Compound	Symmetry	Functional	Density of states within about 0.2 eV of the Fermi level [states/eV per atom]	Mean Fermi velocity [10⁵ m/s]	Shear modulus (Hill average) [GPa]	Young's modulus (Hill average) [GPa]	Elastic constant C11 [GPa]	Elastic constant C12 [GPa]
PtZn3	I4/mmm	DFT-PBEsol	0.229	9.766	58.40	155.5	200.3	154.8